## Zr$_{2}$TiZn$_{2}$ [Cmmm]
r²SCAN results
nearest-neighbour Zn–Zn distance: 2.49 Å
nearest-neighbour Ti–Zn distance: 2.80 Å
nearest-neighbour Zr–Zn distance: 2.87 Å

## monoclinic UTl2Na3S6 [C2/m, #12]
r²SCAN results
nearest-neighbour U–S distance: 2.58 Å
nearest-neighbour Na–S distance: 2.83 Å
nearest-neighbour Tl–S distance: 2.94 Å

## Rb$_{2}$TlBiF$_{6}$ [P2$_{1}$/c]
r²SCAN results
nearest-neighbour Bi–F distance: 2.27 Å
nearest-neighbour Tl–F distance: 2.70 Å
nearest-neighbour Rb–F distance: 2.79 Å

## C17H14F3N3O2S [P-1]
r2SCAN+rVV10 results
nearest-neighbour O–S distance: 1.44 Å

## Cs2PuI2Br4 [C2/m]
r2SCAN+U results
nearest-neighbour Pu–Br distance: 2.76 Å
nearest-neighbour Pu–I distance: 3.00 Å
nearest-neighbour Cs–Br distance: 3.90 Å

## La$_{2}$GaSi$_{3}$ [Imm2]
r²SCAN results
nearest-neighbour Si–Si distance: 2.34 Å
nearest-neighbour Ga–Si distance: 2.40 Å
nearest-neighbour La–Si distance: 3.11 Å

## Cs$_{3}$Pb$_{2}$CeS$_{6}$ [C2/m]
r2SCAN+rVV10 results
nearest-neighbour Ce–S distance: 2.75 Å
nearest-neighbour Pb–S distance: 2.91 Å
nearest-neighbour Cs–S distance: 3.44 Å

## MgMnAu$_{2}$O$_{6}$ [C2/c]
r2SCAN+U results
nearest-neighbour Mn–O distance: 1.81 Å
nearest-neighbour Au–O distance: 1.97 Å
nearest-neighbour Mg–O distance: 2.05 Å

## NbRu$_{6}$In$_{5}$ [Cmmm]
r²SCAN results
nearest-neighbour Nb–Ru distance: 2.72 Å
nearest-neighbour Ru–In distance: 2.74 Å

## KRuO4 [I41/a]
r²SCAN results
nearest-neighbour Ru–O distance: 1.72 Å
nearest-neighbour K–O distance: 2.79 Å

## Y$_{3}$Ru$_{2}$Sn [P4/mmm]
r²SCAN results
nearest-neighbour Y–Ru distance: 2.92 Å
nearest-neighbour Y–Sn distance: 3.24 Å

## Sc$_{2}$CoGaSe [P4/nmm]
r²SCAN results
nearest-neighbour Co–Ga distance: 2.43 Å
nearest-neighbour Sc–Co distance: 2.69 Å
nearest-neighbour Sc–Se distance: 2.73 Å

## VWFe$_{4}$ [P$\bar{3}$m1]
r²SCAN results
nearest-neighbour Fe–Fe distance: 2.35 Å
nearest-neighbour W–Fe distance: 2.72 Å
nearest-neighbour V–Fe distance: 2.75 Å

## Ta$_{4}$FeGa [P4/mcc]
r²SCAN results
nearest-neighbour Fe–Fe distance: 2.50 Å
nearest-neighbour Ga–Ga distance: 2.50 Å
nearest-neighbour Ta–Fe distance: 2.60 Å

## TiTa$_{2}$Si$_{2}$ [P4/mbm]
r²SCAN results
nearest-neighbour Si–Si distance: 2.39 Å
nearest-neighbour Ta–Si distance: 2.57 Å
nearest-neighbour Ti–Si distance: 2.61 Å

## ZnGa$_{4}$Al$_{15}$ [P4/mmm]
r²SCAN results
nearest-neighbour Al–Al distance: 2.80 Å
nearest-neighbour Zn–Al distance: 2.80 Å
nearest-neighbour Ga–Al distance: 2.83 Å

## Rb$_{2}$AgCu$_{2}$Cl$_{6}$ [C2/m]
r2SCAN+rVV10 results
nearest-neighbour Cu–Cl distance: 2.18 Å
nearest-neighbour Ag–Cl distance: 2.59 Å
nearest-neighbour Rb–Cl distance: 3.30 Å

## CaRu$_{4}$B$_{4}$ [P4$_{2}$/nmc]
r²SCAN results
nearest-neighbour B–B distance: 1.89 Å
nearest-neighbour Ru–B distance: 2.15 Å
nearest-neighbour Ca–Ru distance: 2.91 Å

## BaC$_{8}$ [Fddd]
r²SCAN results
nearest-neighbour C–C distance: 1.43 Å
nearest-neighbour Ba–C distance: 2.96 Å

## Sc$_{2}$Bi [P4/nmm]
r²SCAN results
nearest-neighbour Sc–Bi distance: 3.01 Å
nearest-neighbour Sc–Sc distance: 3.04 Å

## Pt$_{3}$CuBe$_{2}$ [P4/mmm]
r²SCAN results
nearest-neighbour Pt–Be distance: 2.39 Å
nearest-neighbour Pt–Cu distance: 2.66 Å

## K$_{3}$TlU$_{2}$Se$_{6}$ [C2/m]
r2SCAN+rVV10 results
nearest-neighbour U–Se distance: 2.68 Å
nearest-neighbour K–Se distance: 3.16 Å
nearest-neighbour Tl–Se distance: 3.20 Å

## NbOTe$_{4}$Cl$_{4}$ [P$\bar{1}$]
r2SCAN+rVV10 results
nearest-neighbour Nb–O distance: 1.77 Å
nearest-neighbour Nb–Cl distance: 2.37 Å
nearest-neighbour Te–Te distance: 2.66 Å

## Pd$_{6}$Ag$_{2}$B [Fm$\bar{3}$m]
r²SCAN results
nearest-neighbour Pd–B distance: 2.07 Å
nearest-neighbour Pd–Ag distance: 2.86 Å